Computed values

We ran HSE06 hybrid DFT on a single oxygen vacancy with an added NH unit near the amorphous SiO<sub>2</sub>/amorphous InGaZnO<sub>4</sub> heterointerface (z = 1.6 Å into amorphous SiO<sub>2</sub>, with z = 0 at interface 1) (remark: one site in one model; shallow levels aren't counted; the passivant doesn't stay bonded at the defect) and found that its q(E<sub>F</sub> = E<sub>VBM</sub>), a-InGaZnO<sub>4</sub> is 2 e and its most stable charge state when E<sub>F</sub> lies at the CBM of a-InGaZnO<sub>4</sub> is 0.00 e.

We ran HSE06 hybrid DFT on near-interface Mg_Ga plus H in an a-HfO<sub>2</sub>/a-InGaZnO<sub>4</sub> stack (z = 3.1 Å into amorphous InGaZnO<sub>4</sub>, with z = 0 at interface 1) (remark: one site in one model; shallow levels aren't counted; its depth differs with its charge) and found that its q(E<sub>F</sub> = E<sub>VBM</sub>), a-InGaZnO<sub>4</sub> is 2 e and its most stable charge state when E<sub>F</sub> lies at the CBM of a-InGaZnO<sub>4</sub> is 0.00 e.

When substitutional N on an O site near the amorphous Al<sub>2</sub>O<sub>3</sub>/amorphous InGaZnO<sub>4</sub> interface (site with 2 Al and 2 In neighbors in amorphous Al<sub>2</sub>O<sub>3</sub>, 0.4 Å away from interface 2) is calculated with HISS (remark: one site in one model; shallow levels aren't counted; includes a wider rearrangement of the stack; a more oxidized form may be more stable), the q(E<sub>F</sub> = E<sub>VBM</sub>), a-InGaZnO<sub>4</sub> is 5 e and the most stable charge state when E<sub>F</sub> lies at the CBM of a-InGaZnO<sub>4</sub> is -1 e.